Computed values

r²SCAN run on Ti3RuO8 (space group Immm), Ru and Ti on each other's sites, charge: 0 finished: energy to exchange two nearby atoms = -0.29 eV
r2SCAN+rVV10 run on Ag2ZnGeTe4(1 1 2) slab (space group I-4, #82), top layer a half-occupied layer of Te, then Ag2ZnGe, from the bulk band edges finished: electron affinity = 5.4 eV
r2SCAN with HSE06 band edges run on Dy2OS2 (space group Pnma, #62), point defect H(i), in the growth that favours it most finished: formation energy with Fermi level at valence band top (charge +1) = -0.19 eV, formation energy with Fermi level at valence band top (charge 0) = 2.59 eV, formation energy with Fermi level at valence band top (charge -1) = 3.88 eV
r²SCAN run on MgVRhIr(1 0 0) slab (space group P4mm, #99), top layer a half-occupied layer of RhIr, then MgV finished: work function = 4.0 eV
r²SCAN run on wurtzite beryllium oxide, H(i)–H(i) pair finished: metastable transition level above valence band (+2/+1) = 4.58 eV, metastable transition level above valence band (+1/0) = 1.61 eV, metastable transition level above valence band (0/-1) = 7.71 eV, metastable transition level above valence band (-1/-2) = 4.54 eV
r2SCAN+rVV10 with HSE06 band edges run on AgCdInSe3 (space group Cm, #8), point defect In(Cd) finished: transition level above valence band (+1/0) = 0.73 eV, transition level below conduction band (+1/0) = 0.01 eV
r²SCAN run on Zr2InN (space group P63/mmc, #194), In_Zr + Zr_In antisite pair, charge: 0 finished: energy to exchange two nearby atoms = 3.72 eV
r²SCAN run on As0.75Ga1.25O3 (space group C2/m, #12), random substitutional alloy (remark: The cell didn't keep the structure that is given, since its atoms moved up to 1.5 Å from their sites, so its values are those of a distorted form) finished: mixing energy = 59.2 meV/atom, interaction parameter = 0.631 eV per shared site, density = 5.21 g/cm³, volume above Vegard's law = -2.3 %
HSE run on LuTiO3 perovskite(1 0 0) slab, top layer 2 O, then Lu, from the bulk band edges finished: ionization energy = 3.9 eV
r2SCAN+rVV10 with HSE06 band edges run on InSbS (space group C2/m, #12), point defect V(Sb), in the growth that favours it most finished: formation energy with Fermi level in mid gap = 1.45 eV
HSE run on Ag3PO4 (space group P-43n), (100) surface, ending in half a plane of Ag over 2 O, from the bulk band edges finished: ionization energy = 6.7 eV
r2SCAN+rVV10 with HSE06 band edges run on K2SeBr6 (potassium hexabromoselenate) (space group P4/mnc, #128), point defect O(Br), site 4e at 0 0 0.24, in equilibrium with the phases into which the crystal would decompose finished: formation energy with Fermi level in mid gap = 0.63 eV
DD-RSH-CAM run on CuScSb2S5 (space group Cmc21, #36), point defect V(S), site 4a at 0 0.15 0.43 (remark: further charges may be stable) finished: transition level above valence band (+2/0) = 0.96 eV, transition level below conduction band (+2/0) = 0.73 eV
PBE0 run on monoclinic ZrO2 (space group P21/c), Ge on Zr's site next to a vacancy of Zr (remark: Ge_Zr–v_Zr(-6) may not be converged) finished: metastable transition level above valence band (-5/-6) = 4.74 eV
r2SCAN with HSE06 band edges run on Li5TlO4 (space group P42/nmc, #137), point defect Mg(Li), site 8f at 0.12 0.88 0.25, in the growth that favours it most (remark: further charges may be stable) finished: formation energy with Fermi level at valence band top (charge +1) = -1.67 eV
HSE run on CuIrSiS4 (space group Imma), (101) surface, ending in Cu over 3 S, from the bulk band edges finished: electron affinity = 4.5 eV